According to PBEsol, Fe7Ni (Fm-3m) (remark: not the ground state; doubtful) has a stiffness matrix element C44 of 199.3 GPa, a highest spin moment of any atom of 1.805 μB, a Hill-averaged Poisson ratio of 0.249, a vL (polycrystal) of 6.700 km/s, a speed of sound (shear waves, polycrystal) of 3.875 km/s and a Debye temperature from elastic constants of 589.2 K.